Computed values

* Ru(0001) with 0.25 ML of O in hcp hollows, (2×2), band of the rock of CH3 bonded to C (mixed with the wag of CH2 bonded to C and Zn; the 2nd highest in wavenumber of 4 such; 2 modes per cell) at the reacting site after the step ZnEt2 → ZnEt* + Et*, 1.0 nm² supercell: r2SCAN+rVV10 (remark: such values missed their lab check in r2SCAN+rVV10; the product may have lower forms) ν̃_harm of the band's lowest-wavenumber component 1158 cm^-1, harmonic wavenumber of the highest mode in the band 1167 cm^-1
* α-cristobalite SiO2(101) with a trimethylsiloxy grafting density of 2.4 nm⁻² and 2.4 OH groups per nm², band of the rock of CH3 bonded to Si (mixed with the antisymmetric Si-C stretch of CH3 bonded to Si; motion of the slab's own bonds; the 2nd highest in wavenumber of 3 such; 5 modes per cell) at the reacting site after the step O-H* + HfCl4 → O-HfCl3* + HCl, 1.6 nm² supercell: r2SCAN+rVV10 (remark: such values missed their lab check in r2SCAN+rVV10; one of several forms of this termination; the product may have lower forms; less sure, as it couples to atoms that were held) ν̃_harm of the band's lowest-wavenumber component 757 cm^-1, harmonic wavenumber of the highest mode in the band 829 cm^-1, harmonic wavenumber for polarization perpendicular to the surface 826 cm^-1, infrared absorption wavenumber (harmonic approx., in-plane field) 793 cm^-1
* pristine Rh(111) slab, band of the antisymmetric deformation of CH3 bonded to Al (mixed with the antisymmetric deformation of CH3 bonded to Al and Rh; 3 modes per cell) at the reacting site after the step AlMe3 → AlMe2* + Me*, 1.0 nm² supercell: r2SCAN+rVV10 (remark: such values missed their lab check in r2SCAN+rVV10; the product may have lower forms) ν̃_harm of the band's lowest-wavenumber component 1425 cm^-1, harmonic wavenumber of the highest mode in the band 1442 cm^-1
* β-Si3N4(10-10) functionalized with NH2 at 4.5/nm² and NH at 4.5/nm², band of the Si-N stretch of NH2 bonded to Si (mixed with the motion of the slab's own bonds; 6 modes per cell) at the reacting site before the step N-H* + HfCl4 → N-HfCl3* + HCl, 1.3 nm² supercell: r2SCAN+rVV10 (remark: such values missed their lab check in r2SCAN+rVV10) ν̃_harm of the band's lowest-wavenumber component 797 cm^-1, harmonic wavenumber of the highest mode in the band 865 cm^-1, harmonic wavenumber for polarization perpendicular to the surface 865 cm^-1, infrared absorption wavenumber (harmonic approx., in-plane field) 858 cm^-1
* otherwise clean Si0.75Ge0.25(001)-2×1, band of the bend of SiH bonded to three Si (mixed with the bend of SiH bonded to Ge and two Si; 2 modes per cell) at the reacting site before the step H* + H* → H2(g) (at the two atoms of one dimer (Si-H and Si-H)), 2.4 nm² supercell: r2SCAN+rVV10 ν̃_harm of the band's lowest-wavenumber component 624 cm^-1, harmonic wavenumber of the highest mode in the band 629 cm^-1
* Si(100)-(2×1)-H phase with all dimers doubly occupied as H–Si–Si–H, band of the antisymmetric deformation of CH3 bonded to C (mixed with the antisymmetric deformation of CH3 bonded to O; 4 modes per cell) at the reacting site after the step Si-H* + Hf(MeCp)2Me(OMe) → Si-Hf(MeCp)2(OMe)* + CH4, 1.2 nm² supercell: r2SCAN+rVV10 (remark: the product may have lower forms) ν̃_harm of the band's lowest-wavenumber component 1471 cm^-1, harmonic wavenumber of the highest mode in the band 1492 cm^-1
* (2×1)-reconstructed Ge(100) surface with each dimer capped by one SH and one H and all SH on the same side of the row, band of the antisymmetric C-H stretch of CH3 bonded to N (the lower in wavenumber of 2 such; 9 modes per cell) at the reacting site after the step S-H* + Hf(NMe2)4 → S-Hf(NMe2)3* + HNMe2, 1.3 nm² supercell: r2SCAN+rVV10 (remark: the product may have lower forms) ν̃_harm of the band's lowest-wavenumber component 2981 cm^-1, harmonic wavenumber of the highest mode in the band 3014 cm^-1, harmonic wavenumber for polarization perpendicular to the surface 2989 cm^-1, infrared absorption wavenumber (harmonic approx., in-plane field) 3000 cm^-1
* hexagonal La2O3(0001) hydroxylated to 10.0 OH groups per nm², band of the bend of OH bonded to three La (mixed with the bend of OH bonded to Hf and two La; the 3rd highest in wavenumber of 3 such; 6 modes per cell) at the reacting site after the step O-H* + HfCl4 → O-HfCl3* + HCl, 1.2 nm² supercell: r2SCAN+rVV10 (remark: such values missed their lab check in r2SCAN+rVV10; one of several forms of this termination; the product may have lower forms; less sure, as it couples to atoms that were held) ν̃_harm of the band's lowest-wavenumber component 487 cm^-1, harmonic wavenumber of the highest mode in the band 543 cm^-1, harmonic wavenumber for polarization perpendicular to the surface 533 cm^-1, infrared absorption wavenumber (harmonic approx., in-plane field) 499 cm^-1
* amorphous InGaZnO4 with 6.9 OH per nm², band of the antisymmetric C-H stretch of CH3 bonded to Ga (4 modes per cell) at the reacting site before the step O-GaMe2* + H2O → O-GaMe(OH)* + CH4 (earlier: GaMe3 binds at O-H and loses Me as CH4), 1.2 nm² cell: r2SCAN+rVV10 (remark: such values missed their lab check in r2SCAN+rVV10; one small patch, and a learned potential made the glass) ν̃_harm of the band's lowest-wavenumber component 3092 cm^-1, harmonic wavenumber of the highest mode in the band 3107 cm^-1
* α-Al2O3(0001) (hydroxylated, bridging OH: 15.3 nm⁻²), band of the bend of OH bonded to two Al (the highest in wavenumber of 3 such; 3 modes per cell) at the reacting site before the step O-H* + Si(nPr)Cl3 → O-Si(nPr)Cl2* + HCl, 1.4 nm² supercell: r2SCAN+rVV10 (remark: such values missed their lab check in r2SCAN+rVV10) ν̃_harm of the band's lowest-wavenumber component 910 cm^-1, harmonic wavenumber of the highest mode in the band 951 cm^-1, harmonic wavenumber for polarization perpendicular to the surface 944 cm^-1, infrared absorption wavenumber (harmonic approx., in-plane field) 922 cm^-1
* pristine GaN(10-10), band of the antisymmetric deformation of CH3 bonded to N (the higher in wavenumber of 2 such; 2 modes per cell) at the reacting site after the step SiMe3(NMe2) → SiMe3* + NMe2*, 1.0 nm² supercell: r2SCAN+rVV10 (remark: the product may have lower forms) ν̃_harm of the band's lowest-wavenumber component 1486 cm^-1, harmonic wavenumber of the highest mode in the band 1501 cm^-1
* pristine Mo(110) slab, band of the bend of CH bonded to two C and Ru (mixed with the C-C stretch of CH bonded to two C and Ru; the 4th highest in wavenumber of 6 such; 2 modes per cell) at the reacting site after the step RuCp2 → Ru(C5H5)* + C5H5*, 1.1 nm² supercell: r2SCAN+rVV10 (remark: such values missed their lab check in r2SCAN+rVV10; the product may have lower forms) ν̃_harm of the band's lowest-wavenumber component 1014 cm^-1, harmonic wavenumber of the highest mode in the band 1024 cm^-1
* bare Ir(111), band of the symmetric N-C stretch of CH3 bonded to N (4 modes per cell) at the reacting site after the step Ti(NMe2)4 → Ti(NMe2)3* + NMe2*, 1.0 nm² cell: r2SCAN+rVV10 (remark: such values missed their lab check in r2SCAN+rVV10; the product may have lower forms) ν̃_harm of the band's lowest-wavenumber component 911 cm^-1, harmonic wavenumber of the highest mode in the band 953 cm^-1
* amorphous HfO2 slab bearing 6.7 OH per square nanometer of surface, band of the bend of OH bonded to two Hf (mixed with the symmetric Hf-O stretch of OH bonded to two Hf; the 6th highest in wavenumber of 6 such; 2 modes per cell), 1.2 nm² supercell: r2SCAN+rVV10 (remark: such values missed their lab check in r2SCAN+rVV10; one small patch, and a learned potential made the glass; less sure, as it couples to atoms that were held) ν̃_harm of the band's lowest-wavenumber component 461 cm^-1, harmonic wavenumber of the highest mode in the band 471 cm^-1
* H-passivated diamond(111) with a single H on each top-layer C, band of the symmetric C-H stretch of CH3 bonded to N (6 modes per cell) at the reacting site after the step C-H* + Hf(NMe2)4 → C-Hf(NMe2)3* + HNMe2, 0.9 nm² supercell: r2SCAN+rVV10 (remark: the product may have lower forms) ν̃_harm of the band's lowest-wavenumber component 2919 cm^-1, harmonic wavenumber of the highest mode in the band 2930 cm^-1, harmonic wavenumber for polarization perpendicular to the surface 2930 cm^-1, infrared absorption wavenumber (harmonic approx., in-plane field) 2922 cm^-1
* TiN(111), with a full layer of O in the places of the next N, and H on one O in three, band of the symmetric Ti-O stretch of O bonded to three Ti (the lower in wavenumber of 2 such; 7 modes per cell), 0.9 nm² cell: r2SCAN+rVV10 (remark: such values missed their lab check in r2SCAN+rVV10; an idealized termination) ν̃_harm of the band's lowest-wavenumber component 519 cm^-1, harmonic wavenumber of the highest mode in the band 559 cm^-1